Calculated properties

Formula & Space group & Case & Method & Remark & Result \\
\hline
Si₅C₃ & - & free-standing 2D crystal & DFT-LDA & - & mean 2D Young's modulus 127.3 N/m \\
(1 1 0)-oriented MgHg₂ surface & #139 & slab thickness = 8.3 Å & GGA-PBEsol & - & WF 3.40 eV \\
(1 1 0)-oriented Ni₂ZnCu surface & #225 & slab thickness = 8.0 Å & GGA-PBE & doubtful & density of electronic states g(E) within roughly 0.2 eV on either side of the Fermi level 0.566 states/eV per atom \\
ordered Ga₀.₇₅Al₀.₂₅P & #25 & - & HSE06@PBE & - & computed maximum bandgap in the neighbourhood of the Fermi energy 2.269 eV; computed E_gap (HOMO-LUMO) 2.269 eV \\
NaAlAsI & #69 & - & GGA-PBE & without LO-TO splitting & highest-frequency Γ mode without LO–TO splitting 377 cm^-1 \\
In2GaP2Bi & P3m1 & Se substituting for P (next to 1 Ga and 3 In), under -1% of biaxial strain in the (0001) plane (on the ordered crystal's own axes), 25% Se & DFT-LDA & - & density of electronic states g(E) within roughly 0.4 eV on either side of the Fermi level 0.251 states/eV per atom \\
(1 0 0)-oriented VNbO₄ surface & #44 & slab thickness = 4.0 Å & GGA-PBE & - & largest atomic spin magnetic moment 1.593 μB \\
Ga3NAs2 & P3m1 & (11-20) surface, 3.7 Å film & MS2 & doubtful: it includes the strain energy of another functional's geometry & surface formation energy 0.31 J m⁻² \\
In₂ScN₃ & #36 & - & MACE-MPA-0 (machine-learned potential) & - & formation energy -0.53 eV per atom \\
Ta₂Nb₅WC₂N₆ & #107 & - & DFT-LDA & - & formation energy -1.08 eV per atom \\
tetradymite-type Sb₂SeTe₂ & - & free-standing 2D crystal, 1-layer slab & DFT-LDA & - & electron affinity 4.56 eV \\
SiHfO4 & P4/nbm & (100) surface, 10.1 Å film & GGA-PBE & doubtful: it includes the strain energy of another functional's geometry & surface formation energy 0.57 J m⁻² \\
LiCo₃Fe₃Si₃Ge & #160 & - & WC & doubtful: it includes the strain energy of another functional's geometry & mixing enthalpy with respect to R3m LiCo₃Fe₃Ge₄ and R3m LiCo₃Fe₃Si₄ 1.22 meV atom⁻¹ \\
MAX-phase Nb₂GaC & - & - & GGA-PBEsol & - & density of electronic states g(E) within roughly 0.4 eV on either side of the Fermi level 0.395 states/eV per atom \\
Ca2ZnN2 & I4/mmm & neutral H interstitial, 25-atom cell, from the pure elements & revPBE & doubtful: it includes the strain energy of another functional's geometry & defect formation enthalpy ΔHf 0.47 eV \\
(0 1 0)-oriented MgCoF₄ surface & #65 & slab thickness = 13.2 Å & PBEsol+U & - & magnetization M 0.50 μB per atom \\